DFT results

AlNaSi in P4/nmm, uniaxially strained by +0.75% along [001]; LDA; density of states within about 0.2 eV of the Fermi level: 0.147 states/eV per atom; energy relative to the unstrained cell: 0.261 meV/atom; uniaxial stress, positive in tension: 0.475 GPa
BaZnVO4 in I4mm; rev-vdW-DF2; density of states within about 0.2 eV of the Fermi level: 0.390 states/eV per atom
PdGe in P63/mmc; r2SCAN; density of states within about 0.2 eV of the Fermi level: 0.392 states/eV per atom; mean Fermi velocity: 8.838 10⁵ m/s
Mn4HgPb in P-6m2, +2.4% biaxial strain in the (10-10) plane; revTPSS; density of states within about 0.2 eV of the Fermi level: 0.858 states/eV per atom; spin polarisation near the Fermi level: 10.09 %; largest spin moment on one atom: 3.678 μB
Ta₂LiAgS₆ in Cmmm; PBEsol; density of states within about 0.2 eV of the Fermi level: 0.210 states/eV per atom
HfZrNbS6 in P3m1, +1.2% shear strain between [1-100] and [11-20]; PBE+D3(BJ); density of states within about 0.2 eV of the Fermi level: 0.296 states/eV per atom; energy relative to the unstrained cell: 0.540 meV/atom; shear stress: 0.715 GPa
NiFeB₂ in Pmn2₁; LDA (remark: doubtful); density of states within about 0.2 eV of the Fermi level: 0.403 states/eV per atom
rutile vanadium(IV) oxide, uniaxially strained by -2% along [100]; PBEsol; density of states within about 0.2 eV of the Fermi level: 0.500 states/eV per atom; spin polarisation near the Fermi level: 84.96 %; largest spin moment on one atom: 0.804 μB; energy relative to the unstrained cell: 1.705 meV/atom; uniaxial stress, positive in tension: -2.746 GPa